First-principles data

Task: estimate the LAK on r2SCAN geometries result for a Zn atom (bonded to 3 O; to 4 O without the defect; 1.83 Å from the defect) at an O vacancy (charge 0; the missing O was bonded to 1 Ga and 3 Zn; nearest metals Zn at 1.4 Å, Zn at 1.8 Å, Zn at 1.9 Å, Ga at 3.0 Å and Zn at 3.4 Å) in amorphous Ga-Zn mixed oxide with a molar Ga-to-Zn ratio of 1:5 (remark: such values missed their lab check; a learned potential made the glass; includes a lasting rearrangement of the glass).
Answer: C_Q (e²qQ/h) of ⁶⁷Zn 23.5 MHz

Task: estimate the LAK on r2SCAN geometries result for a Zn atom (bonded to 4 O; 3.52 Å from the defect) at interstitial H (charge -1; as H on metal; nearest metals In at 1.8 Å, Zn at 2.7 Å, In at 2.8 Å, Zn at 2.9 Å and Zn at 2.9 Å) in amorphous In-Zn mixed oxide with a molar In-to-Zn ratio of 1:5 (remark: such values missed their lab check; a learned potential made the glass; usually not the lowest form at this charge; includes a lasting rearrangement of the glass).
Answer: C_Q (e²qQ/h) of ⁶⁷Zn 14.3 MHz

Q: What does DFT (r2SCAN) give for a Zn atom (bonded to 4 O; 3.68 Å from the defect) at an O vacancy with one H 2.9 Å away (charge -1; as H on metal; the missing O was bonded to 1 In and 3 Zn; the metals nearest to the vacant site are Zn at 1.5 Å, Zn at 1.6 Å, Zn at 1.9 Å, In at 2.7 Å and In at 2.9 Å) in amorphous In-Zn mixed oxide with a molar In-to-Zn ratio of 1:2 (remark: such values missed their lab check; a learned potential made the glass; metals trap two of the electrons, and in HSE06 such forms are almost never as stable as charge +1; the sign means little, as η is near 1)?
A: The C_Q (e²qQ/h) of ⁶⁷Zn is -16.9 MHz and the EFG asymmetry parameter η is 0.97.

Q: What does HSE06 on r2SCAN geometries give for a Zn atom (bonded to 4 O; 2.82 Å from the defect) at interstitial H (charge -1; as H on metal; nearest metals Zn at 1.6 Å, Zn at 1.7 Å, Zn at 2.8 Å, Zn at 2.8 Å and Ga at 2.9 Å) in amorphous In-Ga-Zn oxide (In:Ga:Zn = 1:3:6) (remark: such values missed their lab check; a learned potential made the glass; usually not the lowest form at this charge; includes a lasting rearrangement of the glass)?
A: The C_Q (e²qQ/h) of ⁶⁷Zn is 26.0 MHz.

Q: What does HSE06 on r2SCAN geometries give for a Zn atom (bonded to 4 O; 3.45 Å from the defect) at interstitial H (charge +1; as a hydroxyl; nearest metals Zn at 2.3 Å, Zn at 2.5 Å, Ga at 2.6 Å, Zn at 2.8 Å and Zn at 2.9 Å) in amorphous Ga-Zn mixed oxide with a molar Ga-to-Zn ratio of 1:2 (remark: such values missed their lab check; a learned potential made the glass)?
A: The C_Q (e²qQ/h) of ⁶⁷Zn is 21.5 MHz.